{"compound": "monoclinic Sc4AsSb2Bi", "space_group": "P2/m", "system": "neutral antisite Bi on the Sc sublattice (BiSc) (next to 1 As, 2 Bi and 3 Sb), 32-atom cell, from the pure elements", "method": "WC", "remark": "doubtful: it includes the strain energy of another functional's geometry", "formation energy [eV]": 3.21}
{"compound": "orthorhombic KRb4I5", "space_group": "Immm", "system": "neutral vacant I site (VI) (site 1 of 3), 30-atom cell, from the pure elements", "method": "r²SCAN+rVV10", "remark": "doubtful: it includes the strain energy of another functional's geometry", "formation energy [eV]": 4.18}
{"compound": "trigonal Al8Cu2MoW", "space_group": "P312", "system": "neutral vacant Cu site (VCu) (next to 9 Al and 3 Mo), 36-atom cell, from the pure elements", "method": "PET-OMAD-S (machine-learned potential)", "formation energy [eV]": 1.55}
{"compound": "tetragonal GaIn2Te2Se", "space_group": "I4mm", "system": "neutral vacant Te site (VTe) (next to 1 Ga and 5 In), 30-atom cell, from the pure elements", "method": "PET-OMAD-S (machine-learned potential)", "formation energy [eV]": 1.15}
{"compound": "monoclinic Sn4Cu3Ag9", "space_group": "Pm", "system": "neutral H interstitial (H_i), 32-atom cell, from the pure elements", "method": "OFR2", "remark": "doubtful: it includes the strain energy of another functional's geometry", "formation energy [eV]": 0.58}
{"compound": "orthorhombic Pt4ScMgSi2", "space_group": "Amm2", "system": "neutral antisite Sc on the Pt sublattice (ScPt) (site 1 of 2), 24-atom cell, from the pure elements", "method": "r²SCAN+SOC", "remark": "doubtful: it includes the strain energy of another functional's geometry", "formation energy [eV]": 0.95}
{"compound": "BaPd3Ga4", "space_group": "P4/mmm", "system": "neutral Ba interstitial, 32-atom cell, from the pure elements", "method": "DFT-LDA", "remark": "doubtful: it includes the strain energy of another functional's geometry", "formation energy [eV]": 1.96}
{"compound": "monoclinic BeCsBr3", "space_group": "C2/m", "system": "neutral vacant Be site (VBe), 40-atom cell, from the pure elements", "method": "DFT (PBEsol)", "formation energy [eV]": 4.33}
{"compound": "HfAg2Cl6", "system": "neutral vacant Cl site (VCl) in a sheet, 36-atom cell, from the pure elements", "method": "r²SCAN+D3(BJ)", "remark": "doubtful: it includes the strain energy of another functional's geometry", "formation energy [eV]": 3.84}
{"compound": "hexagonal AlBaBO3F2", "space_group": "P63/m", "system": "neutral antisite Al on the Ba sublattice (AlBa), 48-atom cell, from the pure elements", "method": "r2SCAN meta-GGA", "formation energy [eV]": 6.19}
{"compound": "TaNi14Zn", "space_group": "P4/mmm", "system": "neutral Ni vacancy (site 4 of 5), 32-atom cell, from the pure elements", "method": "DFT (PBEsol)", "formation energy [eV]": 1.38}
{"compound": "monoclinic Sn2K2S5", "space_group": "C2/c", "system": "neutral vacant S site (VS) (site 3 of 3), 36-atom cell, from the pure elements", "method": "r2SCAN meta-GGA", "formation energy [eV]": 1.33}